Calculations on Li2Ga2S2TeSe [P1] with r2SCAN+SOC (remark: doubtful: it includes the strain energy of another functional's geometry) yield an energy of mixing ΔE_mix (reference states: LiGaSTe and LiGaSSe, both in space group Cc) of 5.309 meV atom⁻¹.